At the r2SCAN+SOC level, NiAs-type SnIr (+1% biaxial strain in the (11-20) plane) shows a density of states within about 0.2 eV of the Fermi level of 0.405 states/eV per atom and a mean Fermi velocity of 7.365 10⁵ m/s.